PBE predicts that YCoO3 (yttrium cobalt oxide) (R-3c) (remark: doubtful: the gap is so narrow that the bands may be inverted) has a mean electron effective mass of 4.75 electron masses.
revPBE+D3(BJ) gives a 2D sheet of alpha-AgF2 (2-layer stack) a work function of 6.85 eV.
PBE+D2 gives Mg substituting for Sc in ScInN2 (Pmmn) (25% Mg) a calculated widest gap near the Fermi level of 2.106 eV and a calculated gap between filled and empty levels of 0.000 eV.
WC gives a (11-20) slab of LaYO3 (lanthanum yttrium oxide) (P3m1) (film 3.8 angstroms in thickness) an ionization potential of 4.28 eV.